DFT results

| crystal | space group | observed | theory | energy of formation [eV/atom] |
|---|---|---|---|---|
| CoMn2N3 | Imm2 | - | r2SCAN | -0.3 |
| Mn2FeSi6 | P4/mmm | - | r2SCAN | -0.2 |
| La8LuSc5Al2O24 | P-1 | - | r2SCAN | -3.7 |
| BaPd3Hf4O12 | Im-3 | - | r2SCAN+rVV10 | -2.7 |
| Lu2MoO6 | C2/c | - | r2SCAN+U | -3.1 |
| indium monoarsenide | Pbam | InAs (F-43m): formation enthalpy = -58.6 kJ/mol (298 K) | r2SCAN+rVV10 | -0.3 |
| ScSbSe3 | Pnma | - | r2SCAN+D4 | -1.1 |
| PdGeO4 | P2/m | - | r2SCAN | -1.1 |
| Ba4NiO5 | Immm | - | r2SCAN+U | -2.5 |
| FeV2O6 | C2/c | FeV2O6 (phase not stated): formation enthalpy = -1899 kJ/mol (298 K) | r2SCAN+U | -2.1 |
| Mo3Si4O8S6 | P-62m | - | r2SCAN+rVV10 | -2.1 |
| CaAuO2 | Cmce | - | r2SCAN | -1.7 |
| Ti3Nb2N4 | P-3m1 | - | r2SCAN | -1.6 |
| Lu2ScO3 | Pmmn | - | r2SCAN | -3.1 |
| Ti2VC3 | P63/mmc | - | r2SCAN | -0.8 |
| Co2AlGe2 | P2/m | - | r2SCAN+rVV10 | -0.2 |